DFT results

formula  space group  functional  computed band-gap energy [eV]
NaSr(BF4)(SO4)  Pmmn, no. 59  HSE06  7.1
scandium niobium carbide Sc6Nb3C8  P-31m, no. 162  r2SCAN  0.0
Lu15MgTi7SbO40  P1, no. 1  r2SCANh  4.2
FePtB  Cmcm  r2SCAN  0.0